compound, symmetry, system, method, remark, result
excess chlorine atom in a-Ru70Ta30, -, "ensemble average over cells, tunneling effects ignored", r2SCAN + harmonic transition-state theory, "not checked against measurements; a most stable site has a host atom moved to another place, and a lower one may have been missed; an unconverged hop may be higher; for H in metallic glasses such barriers are mostly above the measured ones; a learned potential made the glass; may be off by several orders of magnitude", log10 of the diffusion coefficient in m²/s at 25 °C -40.4; log10 of the diffusion coefficient in m²/s at 100 °C -33.7; log10 of the diffusion coefficient in m²/s at 400 °C -21.8
TiTaN2, I41/amd, "F migration by the interstitial mechanism, in the fastest direction, nearly isotropic", r2SCAN + harmonic transition-state theory, "not checked against measurements; the real crystal is probably full of vacancies, unlike this ideal one; most of the impurity would be trapped at vacancies, so a measured diffusivity would be lower", "log10 of the diffusion coefficient in m²/s at 100 °C -20.9; log10 of the diffusion coefficient in m²/s at 400 °C -14.6; log10 of the diffusion coefficient in m²/s at 800 °C -11.6; apparent activation energy of the diffusion coefficient at 400 °C 1.05 eV; log10 D_0 (D_0 in m²/s, T = 400 °C) -6.7"
Nb4N3, I4/mmm, "fluorine hopping between interstitial positions, ground state F on an N site with that N atom ejected, along the fastest direction, nearly isotropic", r2SCAN+rVV10 + harmonic transition-state theory on rescaled r2SCAN geometries and vibrations, "not checked against measurements; the lowest interstitial has a host atom off its site, which may take a high barrier to reach; most of the impurity would be trapped at vacancies, so a measured diffusivity would be lower", "log10 of the diffusion coefficient in m²/s at 100 °C -49.9; log10 of the diffusion coefficient in m²/s at 400 °C -30.4; log10 of the diffusion coefficient in m²/s at 800 °C -21.4; apparent activation energy of the diffusion coefficient at 400 °C 3.23 eV; log10 D_0 (D_0 in m²/s, T = 400 °C) -6.2"
Ni2Si (dinickel silicide), Pnma, "bromine hopping between interstitial positions, Br sitting on an Si site, Si displaced, lowest-diffusivity direction, parallel to [010]", PBEsol + harmonic transition-state theory on rescaled r2SCAN geometries and vibrations, "not checked against measurements; the whole cell distorts with the interstitial, so it may depend much on the cell's size; the small cell strains the interstitial, raising its energy; the small cell strains the saddle, raising its energy; the whole cell distorts at a saddle, so it may depend much on the cell's size; one saddle of the network is mostly a move of host atoms, with an assumed prefactor; an unconverged hop may be higher; a lower path may have been missed; most of the impurity would be trapped at vacancies, so a measured diffusivity would be lower", "log10 of the diffusion coefficient in m²/s at 100 °C -19.1; log10 of the diffusion coefficient in m²/s at 400 °C -13.9; log10 of the diffusion coefficient in m²/s at 800 °C -11.6; apparent activation energy of the diffusion coefficient at 400 °C 0.85 eV; log10 D_0 (D_0 in m²/s, T = 400 °C) -7.6"
TiC (titanium carbide), Fm-3m, "phosphorus hopping between interstitial positions, at the energy minimum P displaces one C atom and sits on its lattice site", RPBE + harmonic transition-state theory on rescaled r2SCAN geometries and vibrations, "not checked against measurements; the lowest interstitial has a host atom off its site, which may take a high barrier to reach; in the undisturbed crystal it would dissolve less, bind to vacancies more strongly and perhaps move faster; a lower path may have been missed; most of the impurity would be trapped at vacancies, so a measured diffusivity would be lower; reaching this path from the most stable site may cost more", "log10 of the diffusion coefficient in m²/s at 100 °C -53.3; log10 of the diffusion coefficient in m²/s at 400 °C -32.8; log10 of the diffusion coefficient in m²/s at 800 °C -23.3; apparent activation energy of the diffusion coefficient at 400 °C 3.40 eV; log10 D_0 (D_0 in m²/s, T = 400 °C) -7.3"
Ta2N, P-31m, "Ar migration by the interstitial mechanism, in the fastest direction, within the (001) plane", PBEsol + harmonic transition-state theory on rescaled r2SCAN geometries and vibrations, "not checked against measurements; the lowest interstitial has a host atom off its site, which may take a high barrier to reach; in the undisturbed crystal it would dissolve less, bind to vacancies more strongly and perhaps move faster; the small cell strains the saddle, raising its energy; most of the impurity would be trapped at vacancies, so a measured diffusivity would be lower", "log10 of the diffusion coefficient in m²/s at 100 °C -16.1; log10 of the diffusion coefficient in m²/s at 400 °C -12.1; log10 of the diffusion coefficient in m²/s at 800 °C -10.3; apparent activation energy of the diffusion coefficient at 400 °C 0.66 eV; log10 D_0 (D_0 in m²/s, T = 400 °C) -7.2"
V2AlC, P63/mmc, "O migration by the interstitial mechanism, in the fastest direction, within the (001) plane", r2SCAN + harmonic transition-state theory, "not checked against measurements; one saddle of the network is mostly a move of host atoms, with an assumed prefactor", "log10 of the diffusion coefficient in m²/s at 100 °C -34.9; log10 of the diffusion coefficient in m²/s at 400 °C -22.0; log10 of the diffusion coefficient in m²/s at 800 °C -16.0; apparent activation energy of the diffusion coefficient at 400 °C 2.14 eV; log10 D_0 (D_0 in m²/s, T = 400 °C) -6.0"
Ti, P63/mmc, "P migration by the interstitial mechanism, in the slowest direction, along [001]", RPBE + harmonic transition-state theory on rescaled r2SCAN geometries and vibrations, "not checked against measurements; most of the impurity would be trapped at vacancies, so a measured diffusivity would be lower; reaching this path from the most stable site may cost more", "log10 of the diffusion coefficient in m²/s at 100 °C -20.3; log10 of the diffusion coefficient in m²/s at 400 °C -13.6; log10 of the diffusion coefficient in m²/s at 800 °C -10.5; apparent activation energy of the diffusion coefficient at 400 °C 1.11 eV; log10 D_0 (D_0 in m²/s, T = 400 °C) -5.3"